First-principles data

formula & system & method & remark & result \\
\hline
a-InGaZnO4 & Ga atom (neighbours O at 1.86, 1.90 and 1.90 Å; H at 1.54 Å; nearest metal Ga at 3.16 Å; 1.54 Å from the defect) at an O vacancy holding one H (charge -1; as H on metal; the missing O was bonded to 1 In and 2 Ga; nearest metals Ga at 1.5 Å, Zn at 1.6 Å, Zn at 2.3 Å, Ga at 2.5 Å and Ga at 3.0 Å) & r2SCAN ΔSCF & not checked against measurements; a learned potential made the glass; metals trap two of the electrons, and in HSE06 such forms are almost never as stable as charge +1; without the cell's charged background, about 0.2 eV higher per unit of positive charge & core-level Ga 2p binding-energy shift (relative to its element's mean in the defect-free film) 0.16 eV \\
bare Mo(110) & ordered monolayer of the phosphonic acid C8H19O3P (R-PO(OH)2 → RPO3* + H2, R = octyl) & BEEF-vdW on rev-vdW-DF2 geometries & not checked against measurements; a small difference, which magnifies errors & reaction energy per added molecule (on going from 3.58 to 4.09 per nm², negative if favourable) -2.8 eV; reaction energy per added molecule (on going from 4.09 to 4.77 per nm², negative if favourable) -2.0 eV \\
hydroxyl-terminated α-Al2O3(0001), 15.3 bridging OH per nm² & reaction O-H* + Si2H6 → O-SiH3* + SiH4 (first ligand exchange), surface cell area 1.37 nm² & r2SCAN+rVV10 & not checked against measurements & adsorption energy before reaction (negative if bound) -0.38 eV; reaction energy (from the separated reactants to the separated products) 0.63 eV; reaction energy (from the separated reactants to the separated products, at the best site found) -1.13 eV; reaction energy (from the separated reactants to the adsorbed products, before desorption) 0.30 eV; desorption energy of the gaseous product 0.33 eV \\
mono-F-terminated Si(100)-(2×1) (one F bonded to each dimer atom) & etch step (*O)2(*SiF)SiF + F(g) → (*O)(*SiF)SiF2 + *O• (F• breaking the Si-O back bond, from the Si side; O inserted in two of its back bonds), surface unit cell of 1.18 nm² & r2SCAN+rVV10 & other bonds change too & length of the new Si-F bond in the product 1.58 Å \\
H3PO4-assisted hydrolysis of the Si–N bond in the silicon nitride cluster model Si(NHSiH3)2(NH2)-NHSiH3 in aqueous solution & 1 M etchant, 3 more waters treated explicitly, associative channel & ωB97M-V/C-PCM//B3LYP-D4 & this method missed its lab check; probably overstates the barrier, as another protonated group would leave first; another path, with a much lower barrier, may be taken instead; ωB97M-V's Si-N barriers are far below those from measured etch rates & Gibbs energy barrier at 25 °C (largest rise from the reactants or any minimum reached first, even off the path) 50.3 kJ/mol; log10 of the Eyring rate per bond in s⁻¹ (25 °C, 1 mol/L of etchant) 4.0 \\
beta-Si3N4 & B_Si–C_Si, q = 0, point group C1 & HSE06 at r2SCAN's lattice & - & bond length C-N (the shortest at the defect) 1.341 Å; mean distance from B to 3 N neighbours (for the defect's B) 1.573 Å \\
(101) surface of α-cristobalite SiO2 with 4.9 Q³ silanols per nm² & reaction O-H* + SiH3(NSi2H6) → O-SiH2(NSi2H6)* + H2 (first ligand exchange), 1.63 nm² surface cell & HSE06-D3(BJ)//r2SCAN+rVV10 with a ωB97M-V cluster correction & not checked against measurements; includes a rearrangement after desorption & desorption energy of the gaseous product -0.13 eV \\
adlayer of TaCp on Si-terminated TaSi2(10-12) & 1.53 nm² surface supercell & optB88-vdW//rev-vdW-DF2 & not checked against measurements; the surface itself rearranges & mean formation energy per adsorbate (2.0 per nm², against Ta(s), CH4(g) and H2(g)) 3.73 eV; mean formation energy per adsorbate (2.6 per nm², against Ta(s), CH4(g) and H2(g)) 3.85 eV; mean formation energy per adsorbate (3.3 per nm², against Ta(s), CH4(g) and H2(g)) 4.08 eV; mean formation energy per adsorbate (3.9 per nm², against Ta(s), CH4(g) and H2(g)) 4.34 eV \\
diamond (C) & F_i defect, neutral charge state with 1 unpaired electron & HSE06 (partly with r2SCAN force constants) + T-matrix & not checked against measurements; leaves out scattering by the defect's spin or reorientation; from a small supercell, whose images affect the defect strongly; rough, as an atom is too loosely held to be harmonic & resonant phonon-scattering frequency 3.1 THz \\
the gas-phase dissociative electron attachment e⁻ + CHF2OCH3 → CH3OCHF + F⁻ & parent molecule: difluoromethyl methyl ether & B2GP-PLYP-D3(BJ)//ωB97X-D3(BJ) & not checked against measurements & thermochemical threshold energy at 0 K 1.85 eV \\
C₃≡Si• centre near the nitrided SiO2/4H-SiC interfaces on the polar faces & 0.7 Å into the 4H-SiC from interface 1, the Si face, (0001), of 4H-SiC against nitrided SiO2, total charge 0, reaction: Si• + H2 → Si-H + H & RPBE & one path at one site in one model; the end was held apart, and is no minimum; a doubtful saddle; no saddle lies above both ends; the same calculation in HSE06 missed its lab check & reverse barrier 0.00 eV \\
O interstitial in amorphous In2O3 & at a site where it rests at charge 0 as a peroxide ion, with O bonded to In at 2.13 Å, In at 2.32 Å, and O bonded to In at 2.18 Å, In at 2.20 Å, In at 2.47 Å, Fermi level at the conduction band minimum, against ½O2 & DFT-r2SCAN & a learned potential made the glass; not checked against measurements, and a related check on crystals missed; one site in one model & formation energy (charge -2) -0.65 eV \\